Calculated properties

Task: estimate the DFT-r2SCAN result for an O atom (bonded to 3 In and 1 Ga; 3.30 Å from the defect) at an O vacancy holding one H (charge +1; as H on metal; the missing O was bonded to 1 In, 1 Ga and 1 Zn; nearest metals Zn at 1.8 Å, In at 2.0 Å, Ga at 2.5 Å, Ga at 3.3 Å and In at 3.7 Å) in a-InGaZnO4 model prepared by cooling at 3 K/ps (remark: such values missed their lab check; a learned potential made the glass).
Answer: quadrupole coupling C_Q of ¹⁷O 3.35 MHz and field-gradient asymmetry η 0.69